{"formula": "Cu", "sg": "Fm3̄m", "case": "substitutional Co-P pair (both on Cu sites), 108-site supercell, pair separation 4.38 Å, lattice-site separation 4.37 Å, 2 common host neighbors", "xc": "r²SCAN", "shortest P-Cu distance [Å]": 2.51, "displacement of P off the lattice site [Å]": 0.01}